Calculated properties

silanol-terminated alpha-quartz SiO2 (0001) surface, 9.7 OH nm⁻², all geminal, etch step (*O)SiF3 + CF2(g) → SiF3-CF2-*O (CF2 inserting into the Si-O back bond; once the site has reacted with 1 HF), in-plane supercell area: 1.44 nm2
functional: ωB97M-V//r2SCAN+rVV10 with a CCSD(T) cluster correction
remark: not checked against measurements
adsorption energy before reaction (negative if bound): -0.35 eV
reaction energy (from the separated reactants to the product): -0.38 eV